Simulation summary

At the r²SCAN with semicore states level, an O atom (bonded to 3 Ga at 1.83 to 1.91 Å) in amorphous GaZnO_x (Ga/Zn = 5/1) (defect-free quenched configuration #5) (remark: such values missed their lab check; a learned potential made the glass) shows a nuclear quadrupole coupling constant C_Q of ¹⁷O of 5.55 MHz.
At the optB88-vdW//rev-vdW-DF2 level, AlH3(N(CH3)3) adsorbed on Al-terminated RuAl(100) precovered with 1.9 chd per nm² (1.61 nm² cell, chd: 1,3-cyclohexadiene) (remark: the same calculation in rev-vdW-DF2 missed its lab check on clean surfaces; the clean surface's cell may differ in width) shows a coverage-induced change in adsorption energy from the clean surface (positive if weaker) of -0.25 eV.
At the r²SCAN level, a pair made of a substitutional Sn impurity at the In site and an In-site vacancy in CuAu-I ordered As₂GaIn (P-4m2) (In and Ga in alternate (001) planes (the real alloy is mostly random), charge -2, atom: As with 2 Ga at 2.49 to 2.50 Å and 1 Sn at 2.61 Å, 2.2 Å from the defect) shows an As Bader charge q (ground state) of -0.47 e and a shift in the QTAIM atomic charge of As from its value in the defect-free crystal of 0.22 e.
According to DD-PBE0 on HSE06 geometries, a pair made of a substitutional Si impurity at the Hf site and an O-site vacancy in ferroelectric orthorhombic hafnium oxide (charge +1, spin 1/2, on the O site with 4 Hf at a mean 2.18 Å, about C1 symmetry, nucleus: Hf with 6 O at 2.03 to 2.23 Å, 3.48 Å from the atom with the most spin) (remark: the electron may be partly the host's own) has a net spin within the atom's Voronoi cell of 0.204 electrons.
According to ωB97X-D3(BJ), the gas-phase abstraction Ru(EtCp)2 + F → Ru(cyclo[C(CHCH3)CHCHCHCH])(EtCp) + HF has an entropy of reaction at 298 K and 1 bar of 33.7 J/(mol K) and a zero-point energy difference (products minus reactants) of -13.8 kJ/mol.
According to B2GP-PLYP-D3(BJ)//ωB97X-D3(BJ), the gas-phase ion-pair formation e⁻ + W(NtBu)2(NMe2)2 → W(NtBu)2(NMe2)⁻ + NMe2⁺ (rearranged) + e⁻ (remark: not checked against measurements) has a thermochemical threshold Eth(0 K) of 8.46 eV.
According to r²SCAN on r²SCAN+rVV10 geometries, Ta-doped 2H-MoS₂ (P63/mmc) with 3.12% of Mo sites substituted (5.8×10²⁰ cm⁻³) (layered bulk, periodic dopants (q = 0), undoped r2SCAN+rVV10 cell, w/o SOC) (remark: the same calculation in HSE06 missed its lab check) has a calculated Eg(doped) − Eg(undoped), taken between host-like band edges of -0.033 eV.
At the RPBE on rescaled r²SCAN geometries level, the Mn-P complex formed by replacing two Cu atoms with one Mn and one P in copper (Fm-3m) (supercell size: 108 sites) (remark: the same calculation in r2SCAN missed its lab check on indium's pairs in Cu and Ag) shows an Eb of the most stable configuration found (Eb > 0 for attraction) of 0.104 eV.
According to r²SCAN + T-matrix and Boltzmann transport, a substitutional H impurity at the P site in zinc-blende boron phosphide (off-centre H configuration, q = +2, n_def = 1 × 10^20 cm^-3, phonon–electron scattering omitted) (remark: this method missed its lab check on dopants that give free carriers) has a phonon thermal conductivity kph at 300 K for a Casimir length of 20 nm of 22.5 W/mK, a phonon thermal conductivity kph at 300 K for a Casimir length of 100 nm of 43.9 W/mK and a phonon thermal conductivity kph at 300 K for a Casimir length of 1000 nm of 75.0 W/mK.
At the PW6B95-D3(BJ)//ωB97X-D3(BJ) level, the metathesis reaction RhH(CO)₄ + Ga(CH₃)₃ → Rh(CH₃)(CO)₄ + GaH(CH₃)₂ in the gas phase (remark: not checked against measurements; a far lower saddle may exist) shows a H(TS) − H(separated reactants) at 298 K on the singlet (S = 0) surface of 160.4 kJ/mol.
According to HSE06, a substitutional Au impurity at the Ti site in rutile titanium dioxide (total magnetic moment 0 μB for q = +1 and 1 μB for q = 0) (remark: one charge is never the lowest (negative U); depends on the cell's size; a lower state was found; from an extrapolated curve; such barriers missed their lab check, and real ones can be far lower) has a ΔEb for electron capture, q = +1 (classical, from potential energy curves along the configuration coordinate) of 0.09 eV.
At the r²SCAN+rVV10 level, the etch step (*O)3SiF + HF(g) + NH3(g) → (*O)2SiF2 + *OH + NH3(g) (HF breaking the Si-O back bond, with NH3 as the proton's relay) on α-quartz SiO₂(10-10) with a vicinal silanol density of 7.6 nm⁻² (1.31 nm² supercell) (remark: the reference surface relaxed to a lower form) shows a ΔE_ZPE of the transition state vs. separated reactants of 0.18 eV and a ΔZPE of reaction (isolated reactants to isolated products) of 0.10 eV.
At the r²SCAN+rVV10 level, initially bare tetragonal SrTiO3(001), TiO2-ended, after replacing 9.9 O per nm² by S (surface unit cell of 1.21 nm²) (remark: a rebuilt layer, which a real surface needn't reach) shows a q_Ti from Bader analysis before modification, averaged over surface Ti that will bond to 1 added S of 2.32 e, a ⟨q_Bader⟩ after modification, surface Ti coordinated by 1 added S of 2.25 e, a mean Ti–O back-bond length before modification, for back bonds that stay intact, surface Ti bonded to 1 of the added S of 1.961 angstrom and an average backbond length to O after the modification for surface Ti bound to 1 of the added S (intact backbonds only) of 1.970 angstrom.
According to r²SCAN, Zr interstitial in a-Si₃N₄ (q = 0, average of the lowest-energy sites of the cells) (remark: this method missed its lab check; a learned potential made the glass; the guest binds to a flaw of the glass in some cells) has a shortest Zr–X distance (X = any atom) of 2.12 angstrom.
According to TASK, a near-interface oxygen vacancy in the a-Al₂O₃/ZnO(11-20) stack (site in the amorphous Al₂O₃ film, 4.2 Å off interface 2, CN = 3 (Al)) (remark: one site in one model; not converged with the cell's size; a lower structure may be missing; the same calculation in HSE06 missed its lab check) has a defect effective U parameter centered on charge state +1 of -2.38 eV.
According to LAK on r²SCAN geometries, an O atom (bonded to 1 In and 2 Ga; 2.52 Å from the defect) at an O vacancy with one H 2.1 Å away (charge -1; as H on metal; the missing O was bonded to 2 Ga and 1 Zn; the metals nearest to the vacant site are Ga at 1.4 Å, Ga at 1.4 Å, Zn at 1.9 Å, Ga at 3.8 Å and In at 3.8 Å) in amorphous InGaZnO4 of low density (5.24 g/cm³) (remark: such values missed their lab check; a learned potential made the glass; metals trap two of the electrons, and in HSE06 such forms are almost never as stable as charge +1) has a nuclear quadrupole coupling constant C_Q of ¹⁷O of 4.55 MHz.
At the harmonic transition-state theory on r²SCAN+rVV10//rev-vdW-DF2 level, the reaction AlH3(N(CH3)3)* → AlH3* + N(CH3)3* on Rh(111) precovered with 11.9 Al per nm² (1.01 nm² cell) (remark: the same calculation in rev-vdW-DF2 missed its lab check on clean surfaces' barriers; the barrier may be too high, as the path starts above the reactants' lowest state; the saddle has no imaginary mode on a rigid slab; the surface itself rearranges; the layer rearranges into a higher form than its reference, and a lower one may exist; the search may have missed a lower arrangement of the layer; the saddle is mainly another motion than the bond's breaking; the slab's lower magnetic state isn't used; may be too fast, as any rise to the separated fragments isn't counted; further bonds break past the saddle) shows a log₁₀ of the forward rate constant kf (s⁻¹) at 200 °C of 9.0, a log₁₀ of the forward rate constant kf (s⁻¹) at 300 °C of 9.5, a log₁₀ of the forward rate constant kf (s⁻¹) at 400 °C of 9.9 and a log10 of the reaction probability per incident gas molecule at 300 °C of 0.0.
At the LAK on r²SCAN geometries level, an O atom (bonded to 4 Ga at 1.91 to 2.11 Å) in amorphous Ga2O3 (defect-free, quenched sample 7) (remark: such values missed their lab check; a learned potential made the glass) shows a nuclear quadrupole coupling constant C_Q of ¹⁷O of 2.03 MHz.
At the r²SCAN level, an In atom (bonded to 5 O; to 6 O without the defect; 2.45 Å from the defect) at an O vacancy holding two H (charge 0; as two H on metals; the missing O was bonded to 3 In and 1 Ga; nearest metals In at 2.1 Å, Ga at 2.2 Å, In at 2.3 Å, In at 2.4 Å and In at 3.3 Å) in amorphous InGaO_x (In/Ga = 3/1) (remark: such values missed their lab check, which had only other elements; a learned potential made the glass) shows a nuclear quadrupole interaction constant C_Q(¹¹⁵In) of -236 MHz and an EFG asymmetry parameter η of 0.65.
At the DD-RSH-CAM level, a substitutional Te impurity at the S site in wurtzite cadmium sulfide shows a nearest-neighbour Te–S distance, charge state +2 of 2.46 angstrom and a displacement of Te from the lattice site in charge state +2 of 0.72 angstrom.
At the G0W0@ωB97X-D3(BJ)//ωB97X-D3(BJ) level, gaseous MoO(acac) (name: (acetylacetonato)oxomolybdenum) (remark: not checked against measurements; a ground state's spin is unsure) shows a BE of occupied level 7 (levels counted from the highest, degeneracies grouped) of 11.9 eV, a BE of occupied level 8 (levels counted from the highest, degeneracies grouped) of 12.2 eV, a BE of occupied level 9 (levels counted from the highest, degeneracies grouped) of 12.8 eV, a BE of occupied level 10 (levels counted from the highest, degeneracies grouped) of 13.1 eV, a BE of occupied level 11 (levels counted from the highest, degeneracies grouped) of 13.7 eV and a BE of occupied level 12 (levels counted from the highest, degeneracies grouped) of 14.1 eV.
According to r²SCAN+rVV10, a single adatom of Hf at a step of type A (square microfacet) on Os(0001) (remark: this method missed its lab check on barriers) has a diffusion barrier for hops on the terrace above the step of 0.416 eV, a step-edge diffusion barrier (hopping along the step's foot) of 0.816 eV, an Ehrlich–Schwoebel barrier for hopping (step-descent saddle energy minus terrace saddle energy) of 0.742 eV and an additional step-edge barrier for exchange descent, taken as descent saddle energy minus terrace saddle energy of 0.893 eV.
According to HSE06, an O vacancy with added 2 F near the interface of Si4O5N2 on Si(001) (0.6 Å into the Si from interface 2) (remark: one site in one model) has a net spin moment of the cell at charge +2 of 0.00 μB.
According to HISS, missing O atom with N added, near the boundary of amorphous Al₂O₃ on amorphous InGaZnO₄ (0.2 angstroms inside the InGaZnO₄ (amorphous) from interface 1) (remark: one site in one model; one charge is only metastable; the glass itself may hold the carrier; the defect moves or rebonds away from this site; includes a wider rearrangement of the stack; its depth differs with its charge; the same calculation in HSE06 missed its lab check) has a +4/+3 CTL referenced to the VBM of amorphous InGaZnO₄ of 3.87 eV.
At the r²SCAN+rVV10 level, antipolar orthorhombic (Pbca) Hf0.5Zr0.5O2 with La on 12.5% of the cation sites and compensating vacancies on 3.12% of the O sites (clamped to the polar phase's (001) plane at 0% biaxial strain, in its own lowest orientation, one quasi-random Hf14Zr14La4O62 cell) shows a La effective coordination number of 7.1, a mean bond distance of La to its bonded neighbours of 2.426 angstrom, a Hf effective coordination number of 6.6, a mean bond distance of Hf to its bonded neighbours of 2.132 angstrom, a Zr effective coordination number of 6.5 and a mean bond distance of Zr to its bonded neighbours of 2.143 angstrom.
According to a mean-field microkinetic model on rev-vdW-DF2 (worse than guessing on published processes), thermal ALD of CuAl2 on Al/Cu-terminated θ-CuAl2(101) from Cu(dmap)2, then Al(CH3)3, then H2 (doses: 10 Pa for 2 s then 100 Pa for 10 s then 100 Pa for 10 s, with 5 s purges, dmap: 1-dimethylamino-2-propoxide) (remark: this model missed its lab check; the precursor already loosens a ligand as it lands; the model has no sink for the precursor's carbon, so any that stays limits growth; saturation is unsure, as dense layers rebuild the surface; no growth of CuAl2, with solid C favoured; that may be false, as this functional puts deposition too far uphill; not yet steady) has a net GPC (Al, 100 °C) of -0.021 atoms/nm² and a net GPC (Cu, 100 °C) of -0.0065 atoms/nm².
At the r²SCAN-D4//ωB97X-D3(BJ) level, the gas-phase dissociative electron attachment e⁻ + SeCl(OSiMe3) → Se(OSiMe3) + Cl⁻ (remark: not checked against measurements) shows a thermochemical threshold Eth(0 K) of -0.88 eV.
At the harmonic transition-state theory on r²SCAN+rVV10//rev-vdW-DF2 level, the reaction BH3* → BH2* + H* on Mo(110) precovered with 4.5 N(CH3)2 per nm² (1.12 nm² cell) (remark: the same calculation in rev-vdW-DF2 missed its lab check on clean surfaces' barriers; the layer rearranges into a higher form than its reference, and a lower one may exist) shows a log₁₀ of the forward rate constant kf (s⁻¹) at 200 °C of 12.8, a log₁₀ of the forward rate constant kf (s⁻¹) at 300 °C of 12.9, a log₁₀ of the forward rate constant kf (s⁻¹) at 400 °C of 13.0 and a common logarithm of the rate constant of the back reaction in s⁻¹ per site, at 300 °C and unit coverages of 9.2.
According to HSE06 on r²SCAN geometries (VASP), interstitial Li atom at a coherent twin interface on the (111) plane of indium phosphide (F-43m) (ortho-twin, in the +1 charge state) (remark: not checked against measurements; uncertain by about 0.005 eV from the potential step across the fault) has a minimum segregation energy over sites in the planar fault, for the side of the polar fault on which the defect has the lower energy, negative if bound to the fault of 0.007 eV and a minimum segregation energy over sites near the planar fault, for the side of the polar fault on which the defect has the lower energy, negative if bound to the fault of -0.004 eV.
According to rev-vdW-DF2//r²SCAN+rVV10, the reaction HCl(g) → HCl(surface, split or whole) on AlN(0001) with every outermost Al singly capped (NH₂:NH₃ = 3:1), after adsorptive uptake of 1.0 HCl nm⁻² (surface unit cell of 1.00 nm²) (remark: not checked against measurements; a rebuilt layer, which a real surface needn't reach; the polar slab has an unscreened field) has an integral reaction energy at this coverage, averaged from zero coverage of -1.36 eV.
At the HSE06 level, a Si vacancy near the interface of Si2N2O on Si(001) (5.0 Å into the Si from interface 2, at a site bonded to 4 Si, Fermi level at the VBM of Si, against Si) (remark: one site in one model; a nearby site is lower; a lower state of another sort isn't counted; the carrier is trapped on other atoms nearby; not checked against measurements) shows an E_form(q = -2) of 5.56 eV.
According to r²SCAN, a substitutional vanadium impurity at the Ta site in ditantalum nitride (P-31m) (remark: not checked against measurements) has a heat of solution of vanadium (references: bulk V and bulk Ta) of 0.19 eV.